Calculations on K2ReCl6 (space group P4/mmm) with HSE06 hybrid DFT yield a calculated band gap of 0.1 eV.

Calculations on Ti2ON2 (space group Ibca) with r2SCANh yield a calculated least direct gap of 1.74 eV and a density of 4.48 g/cm³.